trigonal PtSnHfTe6 (P3m1, trigonal), 1.5 GPa
functional: HSE06+D3(BJ)
density of states within about 0.2 eV of the Fermi level: 0.212 states/eV per atom

tetragonal Ga2Zr3 (P4/mbm, tetragonal)
functional: r2SCAN+SOC
density of states within about 0.2 eV of the Fermi level: 1.052 states/eV per atom

hexagonal AlNiPdHf (P63mc, hexagonal)
functional: LDA
density of states within about 0.2 eV of the Fermi level: 0.590 states/eV per atom
energy relative to the P-3m1 structure: 13.25 meV/atom

monoclinic Ni4Pd4Fe (C2/m, monoclinic)
functional: r²SCAN
density of states within about 0.2 eV of the Fermi level: 0.891 states/eV per atom
spin polarisation near the Fermi level: -75.36 %
largest spin moment on one atom: 3.455 μB

hexagonal ZnNi6Hf (P-6m2, hexagonal)
functional: OFR2
density of states within about 0.2 eV of the Fermi level: 1.010 states/eV per atom
spin polarisation near the Fermi level: -32.71 %
largest spin moment on one atom: 0.126 μB

trigonal Bi2Ag3Ce (P-3m1, trigonal)
functional: rMS-RPBEl
density of states within about 0.2 eV of the Fermi level: 1.206 states/eV per atom
spin polarisation near the Fermi level: 94.96 %
largest spin moment on one atom: 0.947 μB

orthorhombic Sn2Li2La3 (Immm, orthorhombic), +2.4% (001) biaxial strain, out-of-plane dimension fixed
functional: PBEsol
density of states within about 0.2 eV of the Fermi level: 1.031 states/eV per atom
energy relative to the unstrained cell: 9.099 meV/atom
mean in-plane stress, positive in tension: 2.170 GPa

tetragonal Cu2AgSc2 (I4/mmm, tetragonal)
functional: HISS
density of states within about 0.2 eV of the Fermi level: 0.324 states/eV per atom

TiFePt2 (I4/mmm)
functional: PBEsol+SOC
density of states within about 0.2 eV of the Fermi level: 0.640 states/eV per atom
largest spin moment on one atom: 2.599 μB
largest orbital moment on one atom, in size: 0.067 μB

orthorhombic CuLi2Sr (Cmcm, orthorhombic)
functional: r²SCAN
remark: doubtful
density of states within about 0.2 eV of the Fermi level: 0.427 states/eV per atom

CdMnOS (P4/nmm), on the lattice of CdCoOS
functional: r²SCAN
density of states within about 0.2 eV of the Fermi level: 0.234 states/eV per atom
spin polarisation near the Fermi level: 51.46 %
largest spin moment on one atom: 4.173 μB

Ru2BiO6 (P-31m)
functional: LAK
remark: doubtful: the average over energy may be far from the value at the Fermi level itself, and can even change the other way
density of states within about 0.2 eV of the Fermi level: 0.807 states/eV per atom

tetragonal GaTaY (P4/nmm, tetragonal)
functional: r2SCAN+rVV10
density of states within about 0.2 eV of the Fermi level: 0.500 states/eV per atom

hexagonal Pb2Ta (P6222, hexagonal)
functional: r2SCAN+SOC
density of states within about 0.2 eV of the Fermi level: 0.418 states/eV per atom

tetragonal V2Hf3C3N2 (I4/mmm, tetragonal)
functional: PBEsol
density of states within about 0.2 eV of the Fermi level: 0.472 states/eV per atom
shear modulus (Hill average): 183.3 GPa
Young's modulus (Hill average): 448.0 GPa
elastic constant C11: 536.1 GPa
elastic constant C12: 194.6 GPa
elastic constant C13: 111.1 GPa

trigonal ZrPd3SSe4 (P3m1, trigonal)
functional: HSE06
density of states within about 0.2 eV of the Fermi level: 0.361 states/eV per atom

CaCoSb2 (P4/nmm), at 6 GPa
functional: HSE06
density of states within about 0.2 eV of the Fermi level: 0.279 states/eV per atom
spin polarisation near the Fermi level: 21.78 %
largest spin moment on one atom: 1.838 μB

Sr4Sn3Si (Pmm2), +3% uniaxial strain along [001], other dimensions held
functional: r²SCAN
density of states within about 0.2 eV of the Fermi level: 0.368 states/eV per atom
energy relative to the unstrained cell: 6.082 meV/atom
uniaxial stress, positive in tension: 1.879 GPa

tetragonal GaIn2Zr (I4/mmm, tetragonal)
functional: r²SCAN
density of states within about 0.2 eV of the Fermi level: 0.285 states/eV per atom
mean Fermi velocity: 7.678 10⁵ m/s

tetragonal PdRh (I41/amd, tetragonal), [001] axis strained uniaxially by +3%
functional: TM
density of states within about 0.2 eV of the Fermi level: 1.741 states/eV per atom
mean Fermi velocity: 2.994 10⁵ m/s
energy relative to the unstrained cell: 8.092 meV/atom
uniaxial stress, positive in tension: 6.269 GPa

monoclinic MnTiTe4 (C2/m, monoclinic)
functional: MS1
density of states within about 0.2 eV of the Fermi level: 0.392 states/eV per atom
spin polarisation near the Fermi level: 57.74 %
largest spin moment on one atom: 3.575 μB

trigonal NbTaZr (P3m1, trigonal)
functional: LDA
density of states within about 0.2 eV of the Fermi level: 1.403 states/eV per atom
mean Fermi velocity: 2.880 10⁵ m/s

orthorhombic Ga4SeTe5 (Imm2, orthorhombic)
functional: r²SCAN
density of states within about 0.2 eV of the Fermi level: 0.442 states/eV per atom

orthorhombic Al3Fe5 (Cmmm, orthorhombic), [001] axis strained uniaxially by -1.5%
functional: HISS
remark: doubtful: the cells may be in different spin or electronic states, so their differences needn't come from the stated change
density of states within about 0.2 eV of the Fermi level: 0.251 states/eV per atom
spin polarisation near the Fermi level: -7.08 %
largest spin moment on one atom: 3.031 μB

trigonal CoRu7W2 (P3m1, trigonal), strained +2.25% in shear between [1-100] and [0001]
functional: PBEsol
density of states within about 0.2 eV of the Fermi level: 0.896 states/eV per atom
spin polarisation near the Fermi level: -2.66 %
largest spin moment on one atom: 0.494 μB
energy relative to the unstrained cell: 3.311 meV/atom
shear stress: 3.466 GPa

hexagonal calcium iridate (P6322, hexagonal)
functional: HSE06
density of states within about 0.2 eV of the Fermi level: 0.382 states/eV per atom

orthorhombic CuHg5Ag (Imm2, orthorhombic), same cell size and shape as AgAu5Cu
functional: PBEsol
density of states within about 0.2 eV of the Fermi level: 0.288 states/eV per atom

orthorhombic SnGe3C6 (Imm2, orthorhombic)
functional: r²SCAN
density of states within about 0.2 eV of the Fermi level: 0.126 states/eV per atom

MnPd (P4/mmm)
functional: rVV10
remark: not the ground state; doubtful: it relaxed to a cell whose proportions differ from the given one's by over 8%
density of states within about 0.2 eV of the Fermi level: 0.568 states/eV per atom
mean Fermi velocity: 5.414 10⁵ m/s
spin polarisation near the Fermi level: -47.10 %
largest spin moment on one atom: 4.013 μB
observed: MnPd (CuAuI type, P4/mmm): ordered moment = 4.4 μB (for Mn, 298 K, neutron diffraction)

monoclinic ZnPt2Si (P21/m, monoclinic)
functional: r2SCAN-L
density of states within about 0.2 eV of the Fermi level: 0.374 states/eV per atom

Ni2Ag6In (Immm)
functional: r²SCAN
density of states within about 0.2 eV of the Fermi level: 0.359 states/eV per atom

NiAg5 (Cmmm)
functional: PBEsol
density of states within about 0.2 eV of the Fermi level: 0.373 states/eV per atom